monoclinic H2 S1 Si3 (space group P21/m)
functional: HSE06+D3
V/N: 17.9 Å3/atom